compound, symmetry, case, method, remark, result
clean Pt(111), -, "reaction Si(nPr)(OMe)3 → Si(nPr)(OMe)2* + OMe* (Si(nPr)(OMe)3 = trimethoxy(propyl)silane), 1.07 nm² cell, gas at 10 Pa", transition-state theory on rev-vdW-DF2//r²SCAN+rVV10, "this method missed its lab check on sticking probabilities; its electronic state is in doubt; the product can fall back, so it assumes a further step that takes 1 s", "log10 of the net rate per site in s⁻¹ at 150 °C, ignoring competing reactions -11.9; log10 of the net rate per site in s⁻¹ at 250 °C, ignoring competing reactions -12.8; log10 of the net rate per site in s⁻¹ at 350 °C, ignoring competing reactions -13.4; log10 of the net rate per site in s⁻¹ at 450 °C, ignoring competing reactions -13.8"
NiAl, "Pm-3m, cubic", "vacancy-mediated gallium diffusion, on Al's site, paired with a vacancy of Al, rich limits set by the pure elements or spontaneous vacancies, ignoring other compounds", RPBE on r²SCAN geometries, the same calculation in r2SCAN missed its lab check; an upper bound; diffusion in real samples may be far faster, "activation energy of diffusion with equilibrium vacancies, Ni-rich 2.45 eV; activation energy of diffusion with equilibrium vacancies, Al-rich 3.49 eV"
AuAl2, Fm-3m, "fluorite-type structure, in tension along [100], other stresses relaxed", r2SCAN, past the first instability in r2SCAN, ΔV/V0 at 17.5% tensile strain 4.1 %; ΔV/V0 at 20% tensile strain 5.0 %; ΔV/V0 at 22.5% tensile strain 6.0 %; ΔV/V0 at 25% tensile strain 6.9 %; ΔV/V0 at 27.5% tensile strain 8.0 %; ΔV/V0 at 30% tensile strain 9.3 %
C, Fd-3m, "Ge on C's site next to a vacancy of C, net spin 2 μB at charge 0 and 1 μB at charge -1", r2SCAN, such values missed their lab check, 0 K emission peak width (FWHM) for capture of a CBM electron by the 0 charge state 0.11 eV; emission FWHM at 0 K for hole capture in charge state -1 0.16 eV